Relaxed structures from a DFT study of Zr at the coincidence interface of Rh(111) with Ti-terminated TiN(111)

They can include metastable forms and reference structures, such as a clean host or a free molecule. Learned potentials proposed many of the starting structures, and made any amorphous part.

A periodic cell (N39Rh95Ti52Zr), relaxed in r2SCAN with the first 42 atoms held:
187
Lattice="10.7495 0 0 -5.3747 9.3093 0 5.3747 -3.1031 22.6404" pbc="T T T"
N -0.007 6.211 18.443
N 8.236 -2.382 18.465
N 11.131 -1.672 18.489
N 14.062 -0.972 18.465
N 6.213 -0.243 18.474
N 9.096 0.505 18.489
N 11.999 1.18 18.489
N 4.157 1.887 18.52
N 7.029 2.67 18.52
N 9.928 3.368 18.465
N 2.043 4.051 18.474
N 4.915 4.766 18.52
N 7.847 5.515 18.474
Ti 10.742 0.004 19.644
Ti 12.8 -2.107 19.669
Ti 4.987 -1.451 19.657
Ti 7.885 -0.723 19.669
Ti 2.906 0.68 19.663
Ti 5.868 1.402 19.665
Ti 8.7 2.19 19.663
Ti 11.541 2.843 19.669
Ti 3.639 3.527 19.665
Ti 6.594 4.395 19.665
Ti 9.505 5.058 19.657
Ti 1.61 5.716 19.657
Ti 4.495 6.453 19.663
Rh 3.951 -0.752 21.787
Rh 6.628 -0.761 21.791
Rh 9.431 -0.79 21.755
Rh 12.085 -0.733 21.755
Rh 8.003 1.464 21.804
Rh 10.709 1.537 21.755
Rh 2.626 1.647 21.804
Rh 9.418 3.81 21.787
Rh 1.387 3.95 21.791
Rh 8.087 6.134 21.791
Rh -0.007 6.211 21.763
Rh 5.473 6.212 21.804
Rh 2.733 6.264 21.787
Rh 5.28 1.582 21.918
Rh 6.732 3.795 21.918
Rh 4.089 3.946 21.918
Rh -0.043 1.542 1.414
Rh 8.05 1.534 1.406
Rh 2.653 1.558 1.403
Rh 5.378 1.553 1.404
Rh -1.402 3.873 1.438
Rh 1.287 3.857 1.438
Rh 4.005 3.861 1.399
Rh 6.694 3.895 1.403
Rh 2.695 6.174 1.439
Rh 5.37 6.222 1.403
Rh -2.701 6.253 1.43
Rh 1.367 8.514 1.438
Rh 4.034 8.521 1.421
Rh -4.047 8.564 1.413
Rh -1.342 8.575 1.442
Rh -0.014 6.211 1.475
Rh 1.316 0.766 3.576
Rh 4.011 0.792 3.61
Rh 6.699 0.774 3.61
Rh 9.38 0.77 3.612
Rh -0.039 3.096 3.611
Rh 2.662 3.102 3.604
Rh 5.351 3.104 3.605
Rh 8.027 3.099 3.614
Rh -1.396 5.443 3.59
Rh 1.324 5.418 3.618
Rh 4.038 5.428 3.578
Rh 6.695 5.436 3.603
Rh 2.679 7.744 3.619
Rh -2.708 7.777 3.614
Rh -0.014 7.764 3.624
Rh 5.359 7.758 3.611
Rh 2.655 0.003 5.791
Rh 5.359 0.004 5.796
Rh 8.05 0.001 5.805
Rh 10.723 -0.001 5.803
Rh 1.311 2.311 5.79
Rh 3.999 2.324 5.805
Rh 6.694 2.335 5.806
Rh 9.38 2.33 5.811
Rh -0.042 4.649 5.776
Rh 2.663 4.642 5.78
Rh 5.337 4.657 5.792
Rh 8.02 4.667 5.788
Rh -1.38 6.986 5.78
Rh 1.322 6.968 5.793
Rh 4.003 6.972 5.798
Rh 6.677 6.991 5.802
Rh -0.058 6.227 7.93
Rh 4.035 -0.76 7.973
Rh 6.721 -0.78 7.97
Rh 9.378 -0.805 8.017
Rh 12.067 -0.762 8.007
Rh 2.699 1.512 7.994
Rh 10.678 1.523 8.009
Rh 5.363 1.56 7.995
Rh 8.019 1.563 8.008
Zr 1.296 3.834 8.041
Rh 4.024 3.848 7.992
Rh 6.659 3.893 7.999
Rh 9.3 3.895 7.981
Rh 2.656 6.185 7.972
Rh 5.321 6.186 8.002
Rh 8 6.235 7.966
Rh -1.418 5.496 10.136
Rh 0.033 7.731 10.131
Rh 1.201 5.363 10.237
Rh -2.677 7.845 10.243
Rh 6.742 0.737 10.262
Rh 9.353 0.72 10.309
Rh 1.27 0.799 10.296
Rh 4.077 0.754 10.265
Rh 2.625 3.023 10.329
Rh 5.331 3.101 10.31
Rh 10.547 3.063 10.317
Rh 7.969 3.159 10.277
Rh 3.918 5.354 10.263
Rh 6.646 5.494 10.265
Rh 2.689 7.659 10.264
Rh 5.361 7.774 10.296
Ti 4.883 -1.388 12.395
Ti 7.84 -0.667 12.402
Ti 10.747 0.01 12.414
Ti 2.856 0.731 12.395
Ti 5.756 1.466 12.404
Ti 8.69 2.122 12.401
Ti 0.88 2.881 12.416
Ti 3.761 3.613 12.429
Ti 6.613 4.263 12.409
Ti 9.535 4.935 12.404
Ti 1.741 5.792 12.431
Ti 4.581 6.475 12.385
Ti 7.417 7.126 12.392
N -1.66 6.656 13.539
N 1.213 7.438 13.547
N 9.494 -1.17 13.57
N 12.394 -0.496 13.567
N 4.529 0.257 13.585
N 7.429 0.985 13.596
N 10.36 1.684 13.574
N 2.508 2.392 13.603
N 5.377 3.11 13.625
N 8.274 3.81 13.588
N 0.454 4.557 13.565
N 3.328 5.271 13.602
N 6.191 5.953 13.596
Ti 11.151 -1.671 14.788
Ti 3.295 -0.96 14.773
Ti 6.193 -0.222 14.775
Ti 9.097 0.498 14.796
Ti 11.998 1.191 14.796
Ti 4.139 1.909 14.791
Ti 7.03 2.643 14.791
Ti 9.934 3.345 14.784
Ti 2.077 4.064 14.788
Ti 4.955 4.781 14.794
Ti 7.853 5.488 14.773
Ti -0.002 6.217 14.753
Ti 2.895 6.945 14.783
N 12.807 -2.151 16.025
N 4.955 -1.427 16.016
N 7.847 -0.698 16.028
N 10.746 0.005 16.031
N 2.896 0.71 16.036
N 5.788 1.442 16.048
N 8.686 2.163 16.037
N 11.585 2.868 16.031
N 6.61 4.304 16.049
N 9.509 5.019 16.017
N 1.65 5.74 16.021
N 4.536 6.453 16.039
N 3.721 3.582 16.052
Ti 6.604 -1.897 17.275
Ti 9.494 -1.18 17.268
Ti 12.397 -0.486 17.268
Ti 4.549 0.235 17.288
Ti 7.447 0.971 17.286
Ti 10.342 1.683 17.27
Ti 2.479 2.377 17.288
Ti 5.37 3.108 17.318
Ti 8.266 3.835 17.288
Ti 0.416 4.544 17.276
Ti 3.292 5.254 17.291
Ti 6.184 5.977 17.285
Ti 9.087 6.681 17.274

A periodic cell (N39Rh95Ti52Zr), relaxed in r2SCAN with the first 42 atoms held:
187
Lattice="10.7495 0 0 -5.3747 9.3093 0 5.3747 -3.1031 22.6404" pbc="T T T"
N -0.007 6.211 18.443
N 8.236 -2.382 18.465
N 11.131 -1.672 18.489
N 14.062 -0.972 18.465
N 6.213 -0.243 18.474
N 9.096 0.505 18.489
N 11.999 1.18 18.489
N 4.157 1.887 18.52
N 7.029 2.67 18.52
N 9.928 3.368 18.465
N 2.043 4.051 18.474
N 4.915 4.766 18.52
N 7.847 5.515 18.474
Ti 10.742 0.004 19.644
Ti 12.8 -2.107 19.669
Ti 4.987 -1.451 19.657
Ti 7.885 -0.723 19.669
Ti 2.906 0.68 19.663
Ti 5.868 1.402 19.665
Ti 8.7 2.19 19.663
Ti 11.541 2.843 19.669
Ti 3.639 3.527 19.665
Ti 6.594 4.395 19.665
Ti 9.505 5.058 19.657
Ti 1.61 5.716 19.657
Ti 4.495 6.453 19.663
Rh 3.951 -0.752 21.787
Rh 6.628 -0.761 21.791
Rh 9.431 -0.79 21.755
Rh 12.085 -0.733 21.755
Rh 8.003 1.464 21.804
Rh 10.709 1.537 21.755
Rh 2.626 1.647 21.804
Rh 9.418 3.81 21.787
Rh 1.387 3.95 21.791
Rh 8.087 6.134 21.791
Rh -0.007 6.211 21.763
Rh 5.473 6.212 21.804
Rh 2.733 6.264 21.787
Rh 5.28 1.582 21.918
Rh 6.732 3.795 21.918
Rh 4.089 3.946 21.918
Rh -0.03 1.547 1.414
Rh 8.06 1.538 1.407
Rh 2.664 1.564 1.408
Rh 5.388 1.559 1.404
Rh -1.396 3.88 1.438
Rh 1.299 3.862 1.432
Rh 4.016 3.867 1.405
Rh 6.702 3.9 1.404
Rh 2.707 6.175 1.439
Rh 5.383 6.224 1.408
Rh -2.694 6.256 1.43
Rh 1.377 8.517 1.431
Rh 4.047 8.522 1.414
Rh -4.033 8.566 1.415
Rh -1.331 8.581 1.438
Rh -0.006 6.212 1.478
Rh 1.333 0.791 3.611
Rh 4.029 0.795 3.612
Rh 6.715 0.778 3.609
Rh 9.395 0.774 3.61
Rh -0.026 3.082 3.582
Rh 2.677 3.109 3.611
Rh 5.369 3.11 3.604
Rh 8.043 3.106 3.613
Rh -1.361 5.44 3.615
Rh 1.34 5.426 3.615
Rh 4.035 5.428 3.613
Rh 6.714 5.442 3.61
Rh -2.708 7.795 3.582
Rh 0.003 7.772 3.615
Rh 2.715 7.761 3.583
Rh 5.378 7.765 3.611
Rh 2.681 0.004 5.797
Rh 5.384 0.007 5.799
Rh 8.073 0.008 5.793
Rh 10.743 0.007 5.813
Rh 1.329 2.32 5.795
Rh 4.025 2.325 5.804
Rh 6.719 2.34 5.803
Rh 9.402 2.337 5.797
Rh -0.012 4.647 5.773
Rh 2.672 4.648 5.799
Rh 5.359 4.664 5.803
Rh 8.047 4.676 5.799
Rh -1.361 7.002 5.772
Rh 1.353 6.991 5.773
Rh 4.022 6.989 5.798
Rh 6.703 7.003 5.793
Rh 9.407 -0.787 8.01
Rh 12.099 -0.753 8.011
Rh 4.051 -0.718 7.975
Rh 6.767 -0.73 7.964
Rh 2.701 1.551 8.009
Rh 5.395 1.571 7.992
Rh 8.053 1.58 8.01
Rh 10.724 1.561 8.011
Rh 1.342 3.82 7.967
Rh 4.022 3.858 7.992
Rh 6.69 3.904 7.991
Rh 9.343 3.885 7.976
Zr -0.006 6.214 7.985
Rh 2.711 6.165 7.976
Rh 5.353 6.2 8.009
Rh 7.998 6.242 7.966
Rh -0.108 3.123 10.247
Rh 1.295 5.36 10.21
Rh -1.394 5.521 10.213
Rh 2.725 7.672 10.245
Rh 0.088 7.77 10.211
Rh -2.632 7.85 10.248
Rh 9.4 0.749 10.301
Rh 1.309 0.804 10.3
Rh 4.104 0.782 10.267
Rh 6.788 0.776 10.27
Rh 2.638 3.052 10.271
Rh 5.37 3.111 10.289
Rh 8.019 3.182 10.267
Rh 3.988 5.372 10.266
Rh 6.685 5.507 10.271
Rh 5.401 7.784 10.3
Ti 4.864 -1.407 12.43
Ti 7.825 -0.67 12.396
Ti 10.74 0.002 12.412
Ti 2.851 0.73 12.392
Ti 5.747 1.458 12.404
Ti 8.682 2.116 12.391
Ti 0.866 2.864 12.397
Ti 3.75 3.604 12.403
Ti 6.607 4.261 12.404
Ti 9.526 4.926 12.429
Ti 1.71 5.799 12.431
Ti 4.567 6.473 12.394
Ti 7.408 7.126 12.397
N 9.484 -1.171 13.569
N 12.388 -0.497 13.569
N 4.52 0.252 13.591
N 7.421 0.98 13.595
N 10.353 1.68 13.569
N 2.499 2.391 13.595
N 5.367 3.107 13.617
N 8.262 3.8 13.593
N 0.445 4.546 13.559
N 3.318 5.267 13.592
N 6.181 5.949 13.595
N -1.676 6.649 13.56
N 1.206 7.434 13.559
Ti 11.143 -1.673 14.791
Ti 3.285 -0.959 14.784
Ti 6.188 -0.225 14.778
Ti 9.089 0.495 14.79
Ti 11.992 1.189 14.791
Ti 4.132 1.908 14.787
Ti 7.022 2.637 14.788
Ti 9.928 3.338 14.784
Ti 2.07 4.063 14.778
Ti 4.946 4.775 14.788
Ti 7.841 5.483 14.779
Ti -0.01 6.21 14.763
Ti 2.886 6.944 14.784
N 12.8 -2.153 16.028
N 4.95 -1.429 16.021
N 7.844 -0.7 16.028
N 10.742 0.004 16.03
N 2.89 0.711 16.037
N 5.782 1.441 16.048
N 8.681 2.16 16.037
N 11.581 2.866 16.028
N 3.716 3.581 16.048
N 6.603 4.3 16.048
N 9.504 5.014 16.021
N 1.647 5.736 16.021
N 4.53 6.45 16.037
Ti 6.602 -1.899 17.278
Ti 9.492 -1.181 17.268
Ti 12.394 -0.486 17.269
Ti 4.547 0.236 17.289
Ti 7.446 0.97 17.285
Ti 10.34 1.681 17.269
Ti 2.477 2.377 17.285
Ti 5.368 3.108 17.317
Ti 8.264 3.834 17.288
Ti 0.415 4.542 17.277
Ti 3.291 5.253 17.289
Ti 6.18 5.975 17.285
Ti 9.086 6.679 17.277

A periodic cell (N39Rh95Ti52Zr), relaxed in r2SCAN with the first 42 atoms held:
187
Lattice="10.7495 0 0 -5.3747 9.3093 0 5.3747 -3.1031 22.6404" pbc="T T T"
N -0.007 6.211 18.443
N 8.236 -2.382 18.465
N 11.131 -1.672 18.489
N 14.062 -0.972 18.465
N 6.213 -0.243 18.474
N 9.096 0.505 18.489
N 11.999 1.18 18.489
N 4.157 1.887 18.52
N 7.029 2.67 18.52
N 9.928 3.368 18.465
N 2.043 4.051 18.474
N 4.915 4.766 18.52
N 7.847 5.515 18.474
Ti 10.742 0.004 19.644
Ti 12.8 -2.107 19.669
Ti 4.987 -1.451 19.657
Ti 7.885 -0.723 19.669
Ti 2.906 0.68 19.663
Ti 5.868 1.402 19.665
Ti 8.7 2.19 19.663
Ti 11.541 2.843 19.669
Ti 3.639 3.527 19.665
Ti 6.594 4.395 19.665
Ti 9.505 5.058 19.657
Ti 1.61 5.716 19.657
Ti 4.495 6.453 19.663
Rh 3.951 -0.752 21.787
Rh 6.628 -0.761 21.791
Rh 9.431 -0.79 21.755
Rh 12.085 -0.733 21.755
Rh 8.003 1.464 21.804
Rh 10.709 1.537 21.755
Rh 2.626 1.647 21.804
Rh 9.418 3.81 21.787
Rh 1.387 3.95 21.791
Rh 8.087 6.134 21.791
Rh -0.007 6.211 21.763
Rh 5.473 6.212 21.804
Rh 2.733 6.264 21.787
Rh 5.28 1.582 21.918
Rh 6.732 3.795 21.918
Rh 4.089 3.946 21.918
Rh 8.064 1.546 1.4
Rh -0.03 1.553 1.413
Rh 2.662 1.571 1.402
Rh 5.39 1.565 1.399
Rh -1.39 3.886 1.44
Rh 1.298 3.872 1.43
Rh 4.016 3.878 1.4
Rh 6.704 3.911 1.397
Rh 2.708 6.188 1.441
Rh 5.384 6.236 1.404
Rh -2.693 6.266 1.429
Rh 1.381 8.524 1.432
Rh 4.048 8.533 1.417
Rh -4.035 8.575 1.415
Rh -1.333 8.586 1.436
Rh -0.004 6.22 1.472
Rh 1.334 0.802 3.596
Rh 4.031 0.811 3.6
Rh 6.719 0.793 3.597
Rh 9.398 0.786 3.604
Rh -0.025 3.118 3.6
Rh 2.682 3.125 3.596
Rh 5.369 3.126 3.591
Rh 8.045 3.121 3.591
Rh 1.345 5.443 3.615
Rh 4.039 5.442 3.608
Rh -1.361 5.453 3.607
Rh 6.709 5.457 3.603
Rh -2.693 7.798 3.603
Rh 0.006 7.786 3.609
Rh 2.7 7.767 3.613
Rh 5.378 7.779 3.607
Rh -1.353 6.993 5.742
Rh 2.683 0.029 5.783
Rh 5.388 0.032 5.773
Rh 8.073 0.032 5.796
Rh 10.748 0.027 5.806
Rh 4.028 2.348 5.78
Rh 1.311 2.356 5.75
Rh 6.737 2.37 5.756
Rh 9.397 2.357 5.793
Rh -0.017 4.674 5.773
Rh 2.681 4.661 5.791
Rh 5.364 4.677 5.799
Rh 8.046 4.687 5.781
Rh 1.35 7.007 5.783
Rh 4.03 7.004 5.801
Rh 6.705 7.019 5.8
Rh 4.064 -0.771 7.921
Rh 5.421 1.601 7.946
Rh -0.009 6.233 7.918
Rh 9.412 -0.759 8.011
Rh 6.754 -0.735 7.968
Rh 12.101 -0.733 8.014
Rh 2.651 1.595 7.954
Rh 8.059 1.605 7.998
Rh 10.726 1.582 8.005
Rh 1.315 3.881 7.952
Rh 4.026 3.883 7.989
Rh 6.704 3.925 7.979
Rh 9.363 3.934 7.976
Rh 2.684 6.194 7.971
Rh 5.361 6.218 8.01
Rh 8.034 6.264 7.963
Zr 4.108 0.857 10.009
Rh 1.277 5.415 10.12
Rh -1.36 5.573 10.146
Rh 0.108 7.759 10.137
Rh -0.099 3.142 10.249
Rh 2.744 7.707 10.246
Rh 1.285 0.842 10.325
Rh 6.81 0.791 10.302
Rh 9.416 0.776 10.302
Rh 2.599 3.119 10.28
Rh 5.397 3.172 10.292
Rh 8.034 3.224 10.263
Rh 3.98 5.408 10.254
Rh 6.703 5.543 10.288
Rh 5.41 7.814 10.305
Rh -2.642 7.891 10.261
Ti 4.864 -1.413 12.399
Ti 7.827 -0.682 12.406
Ti 10.727 -0.009 12.425
Ti 8.687 2.114 12.388
Ti 0.854 2.85 12.407
Ti 3.76 3.576 12.397
Ti 6.612 4.261 12.416
Ti 9.51 4.914 12.388
Ti 1.725 5.774 12.39
Ti 4.568 6.465 12.392
Ti 7.404 7.119 12.417
Ti 2.808 0.711 12.496
Ti 5.779 1.46 12.466
N 0.444 4.545 13.537
N -1.673 6.638 13.549
N 1.207 7.415 13.542
N 9.48 -1.181 13.578
N 12.377 -0.509 13.594
N 4.524 0.243 13.595
N 7.427 0.974 13.614
N 10.347 1.673 13.579
N 2.495 2.393 13.613
N 5.37 3.104 13.635
N 8.264 3.799 13.593
N 3.318 5.256 13.586
N 6.179 5.946 13.604
Ti -0.009 6.198 14.745
Ti 11.143 -1.673 14.8
Ti 3.298 -0.967 14.79
Ti 6.176 -0.238 14.775
Ti 9.086 0.492 14.799
Ti 11.983 1.185 14.81
Ti 4.135 1.901 14.808
Ti 7.031 2.639 14.802
Ti 9.925 3.341 14.778
Ti 2.07 4.055 14.774
Ti 4.946 4.771 14.789
Ti 7.845 5.479 14.783
Ti 2.885 6.934 14.781
N 12.801 -2.157 16.032
N 4.952 -1.438 16.02
N 7.841 -0.706 16.027
N 10.737 -0.001 16.041
N 2.89 0.706 16.046
N 8.684 2.159 16.041
N 11.579 2.868 16.031
N 9.506 5.013 16.018
N 1.644 5.732 16.015
N 4.526 6.445 16.039
N 5.785 1.435 16.054
N 3.714 3.58 16.051
N 6.604 4.3 16.051
Ti 6.603 -1.901 17.275
Ti 9.49 -1.184 17.273
Ti 12.395 -0.49 17.274
Ti 4.548 0.234 17.294
Ti 7.444 0.967 17.287
Ti 10.339 1.681 17.27
Ti 2.477 2.377 17.289
Ti 5.368 3.108 17.32
Ti 8.266 3.833 17.289
Ti 0.414 4.541 17.274
Ti 3.289 5.251 17.288
Ti 6.179 5.973 17.288
Ti 9.087 6.676 17.276

A slab (N39Rh95Ti52Zr, net moment 12.3 μB), relaxed in r2SCAN with the first 42 atoms held:
187
Lattice="10.7495 0 0 -5.3747 9.3093 0 0 0 33.36" pbc="T T F"
N -0.822 3.368 12.535
N 2.042 4.051 12.544
N -2.903 5.515 12.544
N -0.008 6.21 12.513
N 2.861 6.926 12.535
N -2.062 8.337 12.535
N 0.837 9.066 12.544
N 9.095 0.505 12.559
N 1.25 1.18 12.559
N 4.157 1.887 12.59
N 7.029 2.67 12.59
N 4.915 4.766 12.59
N 5.756 7.637 12.559
Ti 10.742 0.004 13.714
Ti 2.906 0.68 13.732
Ti 5.868 1.401 13.734
Ti 8.7 2.19 13.732
Ti 0.792 2.842 13.739
Ti 3.639 3.526 13.734
Ti 6.594 4.394 13.734
Ti -1.244 5.057 13.727
Ti 1.609 5.716 13.727
Ti 4.495 6.453 13.732
Ti -3.324 7.202 13.739
Ti -0.388 7.858 13.727
Ti 2.509 8.586 13.739
Rh -0.04 1.537 15.825
Rh -0.008 6.21 15.833
Rh 4.056 8.519 15.825
Rh -4.039 8.576 15.825
Rh 8.003 1.464 15.874
Rh 2.625 1.646 15.874
Rh -1.332 3.81 15.857
Rh 1.386 3.95 15.861
Rh -2.662 6.133 15.861
Rh 5.472 6.212 15.874
Rh 2.733 6.264 15.857
Rh 1.253 8.548 15.861
Rh -1.425 8.557 15.857
Rh 5.28 1.582 15.988
Rh 6.731 3.795 15.988
Rh 4.089 3.945 15.988
Ti 10.741 0.005 6.5
Ti 2.886 0.721 6.504
Ti 5.779 1.438 6.508
Ti 8.673 2.153 6.504
Ti 0.819 2.868 6.503
Ti 3.713 3.585 6.508
Ti 6.606 4.3 6.508
Ti -1.249 5.016 6.503
Ti 1.647 5.734 6.503
Ti 4.54 6.449 6.504
Ti -3.317 7.165 6.503
Ti -0.423 7.883 6.503
Ti 2.472 8.599 6.503
N 4.54 0.244 7.633
N 7.434 0.962 7.633
N -0.42 1.676 7.63
N 2.475 2.39 7.633
N 5.367 3.108 7.636
N 8.26 3.824 7.633
N 0.407 4.538 7.63
N 3.3 5.255 7.633
N 6.191 5.971 7.633
N -1.664 6.688 7.63
N 1.233 7.406 7.63
N 4.125 8.121 7.63
N -3.729 8.835 7.63
Ti 9.088 0.484 8.842
Ti 1.235 1.196 8.842
Ti -0.837 3.348 8.843
Ti 2.059 4.058 8.843
Ti -2.905 5.497 8.843
Ti -0.008 6.211 8.838
Ti 2.886 6.925 8.843
Ti 5.778 7.642 8.842
Ti -2.073 8.36 8.843
Ti 0.823 9.077 8.843
Ti 4.13 1.914 8.851
Ti 7.02 2.633 8.851
Ti 4.951 4.776 8.851
N 10.742 0.004 10.096
N 2.889 0.716 10.098
N 5.782 1.44 10.106
N 8.677 2.158 10.098
N 0.825 2.866 10.093
N 3.715 3.581 10.106
N 6.603 4.301 10.106
N -1.249 5.017 10.089
N 1.646 5.733 10.089
N 4.534 6.449 10.098
N -3.321 7.162 10.093
N -0.421 7.882 10.089
N 2.472 8.604 10.093
Ti -0.411 1.68 11.343
Ti 4.117 8.126 11.343
Ti -3.729 8.825 11.343
Ti 4.551 0.238 11.36
Ti 7.446 0.971 11.36
Ti 2.477 2.375 11.359
Ti 5.367 3.107 11.387
Ti 8.26 3.836 11.36
Ti 0.413 4.539 11.351
Ti 3.289 5.249 11.361
Ti 6.177 5.977 11.359
Ti -1.665 6.681 11.352
Ti 1.229 7.411 11.352
Rh 1.327 0.798 18.11
Rh 6.675 0.757 18.148
Rh 9.391 0.766 18.111
Rh 0.009 3.123 18.121
Rh 2.679 3.155 18.149
Rh -1.328 5.418 18.139
Rh 6.753 5.412 18.145
Rh 1.339 5.462 18.139
Rh -2.689 7.74 18.116
Rh -0.032 7.748 18.139
Rh 2.659 7.767 18.115
Rh 5.385 7.762 18.12
Rh 3.98 0.772 18.152
Rh 5.368 3.112 18.189
Rh 8.083 3.077 18.156
Rh 4.038 5.474 18.152
Rh 2.678 0.008 20.298
Rh 5.349 0.004 20.335
Rh 8.039 0.014 20.296
Rh 10.743 0.004 20.312
Rh -1.339 2.32 20.324
Rh 1.34 2.333 20.322
Rh 4.016 2.335 20.343
Rh 6.711 2.322 20.344
Rh 5.377 4.648 20.32
Rh 8.066 4.645 20.336
Rh 0.004 4.656 20.327
Rh 2.689 4.677 20.335
Rh -1.359 6.979 20.327
Rh 1.335 6.996 20.327
Rh 4.028 7.003 20.323
Rh 6.71 6.983 20.321
Rh -0.003 1.542 22.536
Rh 2.679 1.553 22.533
Rh 5.368 1.554 22.538
Rh 8.061 1.554 22.532
Rh -1.346 3.88 22.531
Rh 1.341 3.883 22.53
Rh 4.026 3.885 22.536
Rh 6.716 3.883 22.537
Rh -2.702 6.216 22.534
Rh -0.005 6.213 22.527
Rh 2.693 6.222 22.534
Rh 5.37 6.206 22.515
Rh -4.03 8.542 22.512
Rh -1.353 8.536 22.529
Rh 1.338 8.539 22.527
Rh 4.018 8.547 22.513
Rh 1.347 0.796 24.726
Rh 4.025 0.781 24.712
Rh 6.711 0.781 24.71
Rh 9.39 0.798 24.724
Rh -0.004 3.108 24.711
Rh 2.68 3.108 24.712
Rh 5.368 3.106 24.713
Rh 8.057 3.108 24.712
Rh -1.349 5.434 24.709
Rh 1.337 5.437 24.709
Rh 4.015 5.419 24.72
Rh 6.721 5.418 24.722
Rh -2.677 7.762 24.721
Rh -0.008 7.762 24.71
Rh 2.66 7.766 24.72
Zr 5.368 7.763 24.818
Rh 5.372 0.003 26.861
Rh 8.071 -0.001 26.876
Rh -1.351 2.346 26.874
Rh 1.347 2.345 26.873
Rh 4.028 2.331 26.862
Rh 6.716 2.332 26.862
Rh -2.681 4.648 26.871
Rh 2.676 4.648 26.871
Rh -0.001 4.66 26.863
Rh 5.37 4.672 26.874
Rh -1.333 6.983 26.869
Rh 1.326 6.986 26.87
Rh -2.702 9.305 26.875
Rh -0.003 0.037 26.953
Rh -4.007 6.968 26.952
Rh 3.999 6.97 26.951
